Calculated properties

r2SCAN gives a recoiling Ga atom in GaSb (F-43m) (bonded to 4 Sb, 144-atom cell at 0 K, kicked along [0.27 -0.77 1], 48° from pointing at a bonded neighbour, on a line that passes 1.1 Å from the Ga atom 4.2 Å ahead, one trajectory after a recoil of 7.57 eV) (remark: not checked against measurements) a trajectory maximum of E_pot − E_pot(perfect crystal) of 6.58 eV.